Formula & Symmetry & Case & Functional & Calculated largest E_g near the Fermi energy [eV] & Calculated occupied-unoccupied gap [eV] \\
\hline
ordered Si1.5Ge0.5C & C2 & As_Ge, 16.7% As & PBE & 0.456 & 0.000 \\